First-principles data

PBEsol gives the (110) surface of Fe2PtPd (space group Pmmm) (8.7 Å film) a ⟨d_NN⟩ of 2.596 Å, a film thickness t from the outermost nuclear positions of 6.513 Å and a closest atom–atom distance of 2.586 Å.